First-principles data

## CGe2Si5Sn2 (space group Imm2), pressure: 6 GPa
GGA-PBEsol results
d_max from Ge to its first coordination shell: 2.382 Å
volume change: -6.117 %

## magnesium zinc oxide MgZnO2 (space group P3m1), uniaxially strained by -3% along [0001], zero transverse strain
rigid-ion Morse (force field) results
E_strained − E_unstrained: 4.674 meV/atom
uniaxial stress (tension positive): -4.088 GPa